{"formula": "wz-AlN with a cation-site Gd concentration of 8.33%", "case": "(0001) film, -1% biaxial strain, one Al₄₄Gd₄N₄₈ SQS", "xc": "r²SCAN+rVV10", "remark": "this method missed its lab check", "ion-clamped dielectric constant perpendicular to c": 4.51, "εzz^∞ (z ∥ c)": 4.69}
{"formula": "one W atom on free-standing monolayer 1H-MoS2 with a 21.8° tilt boundary of pentagons and heptagons, with Mo-Mo bonds", "case": "at the transition state for passing through", "xc": "r²SCAN+rVV10", "remark": "the spin state depends on the k-mesh", "atomic moment of tungsten by Hirshfeld analysis [μB]": 0.04, "total magnetic moment [μB]": 2}
{"formula": "NH₂- and H-passivated Si(100)-(2×1) with one of each on every dimer and the NH₂ groups lined up on a single side of the row", "case": "reaction BuSH → SBu* + H* (by S-H scission, opening one of the surface's Si-Si bonds; BuSH = butanethiol), supercell area 1.18 nm², p_gas = 10 Pa", "xc": "transition-state theory on rev-vdW-DF2//r²SCAN+rVV10", "remark": "this method missed its lab check on sticking probabilities; with estimated vibrations", "log10 of the site-normalized net reaction rate in s⁻¹ at 150 °C, with competing channels neglected": -15.2, "log10 of the site-normalized net reaction rate in s⁻¹ at 250 °C, with competing channels neglected": -12.7, "log10 of the site-normalized net reaction rate in s⁻¹ at 350 °C, with competing channels neglected": -11.1, "log10 of the site-normalized net reaction rate in s⁻¹ at 450 °C, with competing channels neglected": -10.7}
{"formula": "Ag₂Te₂O₇", "sg": "Imma", "case": "r2SCAN-optimized geometry with lattice parameters a < c < b", "xc": "PBEsol", "remark": "it has a gap, or nearly one, in some functional, so may be no metal", "Sharvin conductance per unit area through the (001) plane [×10¹⁵ S/m²]": 0.0476, "Sharvin conductance per unit area through the (100) plane [×10¹⁵ S/m²]": 0.0558, "Sharvin conductance per unit area through the (010) plane [×10¹⁵ S/m²]": 0.0685, "Sharvin conductance per unit area through the (110) plane [×10¹⁵ S/m²]": 0.0573, "Sharvin conductance per unit area through the (101) plane [×10¹⁵ S/m²]": 0.0543, "Sharvin conductance per unit area through the (011) plane [×10¹⁵ S/m²]": 0.0564}
{"formula": "the reaction CH2CO* → CH2C* + O* on Mo(321)", "xc": "harmonic transition-state theory on RPBE//rev-vdW-DF2", "lg(k_fwd/s⁻¹) at 200 °C": 9.5, "lg(k_fwd/s⁻¹) at 300 °C": 10.2, "lg(k_fwd/s⁻¹) at 400 °C": 10.6, "log₁₀(k_−1/s⁻¹), reverse step, per site with θ = 1 for each reacting adsorbate, T = 300 °C": -3.3, "reactive sticking coefficient at 300 °C (log10)": 0.0}
{"formula": "aluminum nitride", "case": "Ge dopant on an Al site, -1 charge state, 1 × 10²⁰ defects per cm³, excluding scattering by free carriers, isotropic average", "xc": "PBEsol (partly with r²SCAN force constants) + T-matrix and Boltzmann transport", "remark": "the same calculation in r2SCAN missed its lab check on dopants that give free carriers; the defect's scattering is probably a little low", "lattice thermal conductivity at 300 K with defect scattering from force-constant changes only [W/(m·K)]": 113}
{"formula": "the reaction SiF2CH3* → CH3* + SiF2* on W(110)", "xc": "optB88-vdW//rev-vdW-DF2", "remark": "not checked against measurements", "surface reaction energy ΔE, each adsorbate in its own cell [eV]": -0.07}
{"formula": "gas-phase dissociative ionization e⁻ + n-C3F7I → n-C3F7⁺ + I + 2 e⁻", "case": "parent molecule: heptafluoro-1-iodopropane", "xc": "ωB97M-V//ωB97X-D3(BJ)", "0 K thermochemical threshold energy [eV]": 11.19}
{"formula": "amorphous In-Zn-O with In:Zn = 5:1", "case": "O atom (neighbours In at 2.09 Å (which has 6 O), In at 2.11 Å (6 O), In at 2.19 Å (5 O); 3.45 Å from the defect) at an O vacancy (charge 0; the missing O was bonded to 4 In; nearest metals In at 2.1 Å, In at 2.2 Å, In at 2.6 Å, In at 2.7 Å and Zn at 3.3 Å)", "xc": "LAK on r²SCAN geometries", "remark": "such values missed their lab check; a learned potential made the glass; the structure isn't a minimum in HSE06", "¹⁷O C_Q [MHz]": 4.78, "asymmetry ηQ of the quadrupole coupling tensor": 0.73}
{"formula": "gas-phase dissociative ionization e⁻ + MoCl3(OMe) → MoCl2(OMe) + Cl⁺ + 2 e⁻", "xc": "B2GP-PLYP-D3(BJ)//ωB97X-D3(BJ)", "remark": "not checked against measurements", "0 K thermochemical threshold energy [eV]": 16.35}
{"formula": "baddeleyite (zirconia)", "case": "Zr interstitial, charge +1, spin 1/2, about C1 symmetry, nucleus: O with 4 Zr at 2.14 to 2.24 Å, 2.16 Å from the atom with the most spin", "xc": "PBEsol on HSE06 geometries", "¹⁷O A_iso [MHz]": 1.73, "axial component of the ¹⁷O hyperfine tensor, (A∥ − A_iso)/2 [MHz]": -3.39, "¹⁷O quadrupole coupling constant [MHz]": 1.15, "atomic spin population (Voronoi partitioning) [electrons]": 0.044}
{"formula": "beta-silicon nitride", "case": "Zn dopant on a Si site, net spin moment: 1 μB for charge -1, 0 μB for charge -2", "xc": "HSE06", "transition level ε(2-/-) measured from the VBM [eV]": 1.48, "transition level ε(2-/-) measured down from the CBM [eV]": 4.28}
{"formula": "c-indium oxide", "case": "Fe dopant on an In site, charge +2, spin 3/2, on the In site with 6 O at a mean 2.18 Å, about S6 symmetry, nucleus: In with 6 O at 2.10 to 2.33 Å, 3.33 Å from the atom with the most spin, mean of 6 alike", "xc": "r²SCAN on HSE06 geometries", "atomic spin population (Voronoi partitioning) [electrons]": 0.006}
{"formula": "SiH₄ on clean amorphous Al₂O₃", "case": "molecular adsorption, coverage 0.90 nm⁻²", "xc": "r²SCAN+rVV10", "remark": "one small patch, and a learned potential made the glass; at best metastable, as a reacted form is lower in r2SCAN+rVV10", "net Bader charge of the adsorbate [e]": 0.01, "adsorption-induced vacuum level shift [eV]": -0.61}
{"formula": "tin-doped ZrO₂ in the polar Pca2_1 phase, Sn on 6.25% of cation sites", "case": "0 GPa, Zr₃₀Sn₂O₆₄ quasirandom supercell, single configuration", "xc": "LDA", "mean static relative permittivity at constant strain": 24.3, "κ along the long axis a (static, fixed strain)": 20.8, "static dielectric constant along b at fixed strain": 26.2, "static dielectric constant parallel to the polarization axis c at constant strain": 25.9}
{"formula": "gaseous GaMe2(NHMe)", "case": "name: dimethyl(methylamido)gallium", "xc": "ωB97M-V//ωB97X-D3(BJ)", "nitrogen 2p content of the orbital vacated by vertical electron removal [%]": 78, "hydrogen 1s content of the orbital vacated by vertical electron removal [%]": 11, "gallium 4p content of the orbital vacated by vertical electron removal [%]": 6, "hole-orbital RMS radius (vertical ionisation) [angstrom]": 1.4}
{"formula": "the reaction MoCl4(g) + 3 SiH4(g) → MoSi2(s) + SiCl4(g) + 6 H2(g)", "xc": "optB88-vdW//rev-vdW-DF2", "remark": "this method missed its lab check, putting depositions too far uphill", "ΔE_rxn (electronic) [eV]": -3.83, "Gibbs reaction energy at 200 °C, all gases at 1 bar each [eV]": -5.12, "Gibbs reaction energy at 300 °C, all gases at 1 bar each [eV]": -5.35, "Gibbs reaction energy at 400 °C, all gases at 1 bar each [eV]": -5.60}
{"formula": "anion-substituted WZ GaN ([As] = 8.33% of anions)", "case": "no applied stress or strain, Ga₄₈N₄₄As₄ cell, mono-domain", "xc": "HSE06", "remark": "not checked against measurements", "piezoelectric coefficient e33 [C/m²]": 0.73, "piezoelectric coefficient e31 [C/m²]": -0.32, "piezoelectric coefficient e15 [C/m²]": -0.23, "substrate-clamped piezoelectric coefficient (e31,f) [C/m²]": -0.49}
{"formula": "dissociation of AlOI into AlI and O in the gas phase", "xc": "B2GP-PLYP-D3(BJ)//ωB97X-D3(BJ)", "remark": "not checked against measurements", "ΔE_diss(0 K) [eV]": 4.48}
{"formula": "2H-WSe2 (P63/mmc) with V on 2% of the W sites (3.2×10²⁰ cm⁻³)", "case": "bulk layered crystal, periodic array of neutral dopants, at the undoped r2SCAN+rVV10 lattice, no spin-orbit coupling", "xc": "LAK on r²SCAN+rVV10 geometries", "remark": "the same calculation in HSE06 missed its lab check", "calculated band gap change of the undoped host at the same hole concentration in a jellium background [eV]": 0.001}
{"formula": "IrAl", "sg": "Pm-3m", "case": "free-standing 1.95 nm thick (100) film, 13 atomic layers, both faces Al-terminated", "xc": "RPBE on rescaled r²SCAN geometries", "remark": "this method missed its lab check on elements' work functions; the relaxation wasn't fully converged", "work function [eV]": 4.13}
{"formula": "gas-phase dissociative electron attachment e⁻ + Ru(iPrCp)2 → Ru(iPrCp)⁻ + iPrCp", "xc": "r²SCAN-D4//ωB97X-D3(BJ)", "remark": "not checked against measurements; a ground state's spin is unsure", "0 K thermochemical threshold energy [eV]": 5.19}
{"formula": "amorphous indium gallium zinc oxide with an atomic ratio of In:Ga:Zn = 5:1:3", "case": "O atom (bonded to 2 In and 2 Zn; 2.66 Å from the defect) at an O vacancy holding one H (charge +1; as H on metal; the missing O was bonded to 2 In and 1 Zn; nearest metals In at 2.1 Å, In at 2.1 Å, Zn at 2.2 Å, In at 3.2 Å and Zn at 3.2 Å)", "xc": "r2SCAN", "remark": "not checked against measurements; a learned potential made the glass; without the cell's charged background, about 0.2 eV higher per unit of positive charge; with the core hole its sign may differ", "ΔEB(O 1s, initial state) with respect to the pristine-film O average [eV]": 0.05, "initial-state oxygen 1s core-electron binding energy minus that of the same atom without the defect [eV]": 0.21}
{"formula": "amorphous In-Zn-O with In:Zn = 1:1", "case": "O atom (bonded to 2 In and 2 Zn; 2.25 Å from the defect) at an O vacancy holding two H (charge +2; as one H on metal and a hydroxyl; the missing O was bonded to 4 In; nearest metals In at 1.9 Å, In at 2.2 Å, In at 2.3 Å, In at 2.3 Å and Zn at 3.5 Å)", "xc": "r2SCAN", "remark": "such values missed their lab check; a learned potential made the glass", "¹⁷O C_Q [MHz]": 4.52, "asymmetry ηQ of the quadrupole coupling tensor": 0.37}
{"formula": "isolated neutral Ba–Ta atom pair", "case": "lowest-lying state found, unrestricted orbitals", "xc": "scalar-relativistic MP2", "remark": "unlike r2SCAN's", "Nα − Nβ at R = 1.3 Å": 1, "Nα − Nβ at R = 1.8 Å": 1}
{"formula": "4H-silicon carbide", "case": "B dopant on a Si site, 4H polytype, charge -1, C3v symmetry, local vibrational mode: the 3rd highest of 3, mostly of atoms other than the defect's B, in a phonon gap", "xc": "r2SCAN", "squared amplitude of the normalized mass-weighted eigenvector on a C atom 1.79 Å from the defect B": 0.45, "mode KE fraction on one C at 1.77 Å from defect B (higher of 2 values)": 0.10, "mode KE fraction on one C at 1.77 Å from defect B (lower of 2 values)": 0.07, "fractional contribution of the defect's boron atom to the kinetic energy of the mode": 0.06}
{"formula": "gas-phase reaction CrCl2 → CrCl + Cl", "xc": "a collision-limit estimate on ωB97M(2)//PBE0-D3(BJ)", "remark": "not checked against measurements", "upper limit of log10 k∞ (k∞ in s⁻¹) at 200 °C": -26.3, "upper limit of log10 k∞ (k∞ in s⁻¹) at 300 °C": -18.9, "upper limit of log10 k∞ (k∞ in s⁻¹) at 400 °C": -13.8}
{"formula": "pristine anatase TiO₂(101)", "case": "Cl atom (bonded to Ti of the surface; one of 2 alike) of the adsorbed product of the step HfCl3* → HfCl2* + Cl* (earlier: HfCl4 dissociates at its bond to Cl), θ = 0.86 nm⁻²", "xc": "r²SCAN ΔSCF on r²SCAN+rVV10 geometries", "remark": "not checked against measurements; the product may have lower forms", "Cl 2p3/2 binding energy minus that of Cl bonded to Hf in gaseous HfCl₄ [eV]": -3.07, "Cl 2p3/2 XPS shift due to initial-state effects, relative to Hf-bound Cl in HfCl₄ vapor [eV]": -1.31, "core-hole screening part of the Cl 2p3/2 CLS relative to Cl bonded to Hf in an isolated HfCl₄ molecule [eV]": -1.76}
{"formula": "the aqueous cleavage of the Ge-N bond of Ge(OH)3-NHGe(OH)3 (a cluster model of the oxidised surface of a nitride of Ge) by F⁻", "case": "3 further explicit waters, etchant at 1 mol/L, associative path", "xc": "LC-ωPBE-D3(BJ)/SMD//B3LYP-D4", "remark": "this method missed its lab check; the change with temperature is unreliable", "base-10 logarithm of the per-bond Eyring rate in s⁻¹ at 80 °C and an etchant concentration of 1 mol L⁻¹": 2.3}
{"formula": "oxygen-doped wurtzite AlN (6.25% of the anion sites) with 2.08% compensating cation vacancies", "case": "(0001)-oriented film, +2% biaxial strain, Al₄₇N₄₅O₃ supercell", "xc": "LDA", "remark": "the same calculation in r2SCAN+rVV10 missed its lab check", "squared thickness-mode coupling factor k_t² [%]": 13.7}
{"formula": "CCHCHCHCCH₂CH₂CHO* + O* -> CCHCHCHCCH₂CH₂CO* + OH* on Rh (111)", "xc": "r²SCAN+rVV10//rev-vdW-DF2", "remark": "not checked against measurements; the slab's lower magnetic state isn't used", "surface reaction energy ΔE, each adsorbate in its own cell [eV]": -0.44}
{"formula": "the gas-phase reaction Hf(NH2)2(NMe2)2 → Hf(NH2)(NMe2)2 + NH2", "xc": "PBE0-D3(BJ)", "reactant Hf-N distance to the leaving group [angstrom]": 2.044, "total Mayer-Wiberg bond order to the leaving ligand": 0.99, "relaxed force constant (1/compliance constant) of the scissile bond [N/m]": 295, "atoms-in-molecules (AIM) charge on the leaving ligand in the reactant [e]": -0.65, "unrelaxed electronic dissociation energy [kJ mol⁻¹]": 458}